First-principles data

crystal & space group & system & theory & result \\
\hline
silver aluminum sulfide (AgAlS$_2$) & I-42d, no. 122 & in the AgAlSe$_2$ lattice & GGA-PBE & mean nearest-neighbour (NN) spacing 2.461 Å; ⟨d$_{NN}$⟩ (S site, 4-fold coordination) 2.559 Å \\
K$_5$Cl$_3$Br$_2$ & R-3m, no. 166 & under +3.6% shear between [0001] and [11-20] & GGA-PBEsol & mean nearest-neighbour (NN) spacing 3.118 Å; shortest bond length from Br to its first coordination sphere 3.202 Å; longest Br–neighbour distance in the first coordination sphere 3.294 Å \\
NbSiC2 & P3m1 & +2.4% uniaxial strain along [0001], other dimensions held & r²SCAN & mean nearest-neighbour (NN) spacing 1.989 Å; shortest bond length from C to its first coordination sphere 1.918 Å; longest C–neighbour distance in the first coordination sphere 2.226 Å \\
TaMo$_2$C$_3$ & P-6m2, no. 187 & under uniaxial strain of +1.6% in the [0001] direction, other dimensions fixed & GGA-PBE & mean nearest-neighbour (NN) spacing 2.218 Å; shortest bond length from Ta to its first coordination sphere 2.253 Å; longest Ta–neighbour distance in the first coordination sphere 2.309 Å \\
IrNi & P4/mmm, no. 123 & in the CoNi lattice & GGA-PBEsol & mean nearest-neighbour (NN) spacing 2.422 Å; ⟨d$_{NN}$⟩ (Ir site, 12-fold coordination) 2.448 Å \\
Al$_3$P$_2$As & P3m1, no. 156 & under uniaxial strain of -3.6% in the [0001] direction, other dimensions fixed & GGA-PBE & mean nearest-neighbour (NN) spacing 2.360 Å; shortest bond length from P to its first coordination sphere 2.338 Å; longest P–neighbour distance in the first coordination sphere 2.384 Å \\
HfTi$_3$N$_4$ & P4/mmm, no. 123 & +1% biaxial strain parallel to (001), zero out-of-plane strain & GGA-PBE & mean nearest-neighbour (NN) spacing 2.111 Å; shortest bond length from Hf to its first coordination sphere 2.196 Å; longest Hf–neighbour distance in the first coordination sphere 2.208 Å \\
W$_3$Mo$_3$Co$_7$ & R3m, no. 160 & under uniaxial strain of +3% in the [0001] direction, other dimensions fixed & GGA-PBEsol & mean nearest-neighbour (NN) spacing 2.486 Å; shortest bond length from Mo to its first coordination sphere 2.676 Å; longest Mo–neighbour distance in the first coordination sphere 3.022 Å \\
Bi$_2$Sb$_4$Te$_9$ & - & freestanding sheet, under an in-plane biaxial strain of -2% & GGA-PBE & mean nearest-neighbour (NN) spacing 3.037 Å; thickness between the outermost atoms 7.686 Å; shortest bond length from Bi to its first coordination sphere 3.067 Å; longest Bi–neighbour distance in the first coordination sphere 3.246 Å \\
LaHg$_2$ & P6/mmm, no. 191 & in the LaGa$_2$ lattice & GGA-PBEsol & mean nearest-neighbour (NN) spacing 2.744 Å; ⟨d$_{NN}$⟩ (Hg site, 3-fold coordination) 2.467 Å \\
L12 TaCo$_3$ & Pm-3m, no. 221 & +1.5% biaxial strain parallel to (110), zero out-of-plane strain & GGA-PBEsol & mean nearest-neighbour (NN) spacing 2.543 Å; shortest bond length from Ta to its first coordination sphere 2.543 Å; longest Ta–neighbour distance in the first coordination sphere 2.582 Å \\
Ga$_2$PAs & Cm, no. 8 & under uniaxial strain of +1.6% in the [001] direction, other dimensions fixed & GGA-PBEsol & mean nearest-neighbour (NN) spacing 2.391 Å; shortest bond length from Ga to its first coordination sphere 2.354 Å; longest Ga–neighbour distance in the first coordination sphere 2.467 Å \\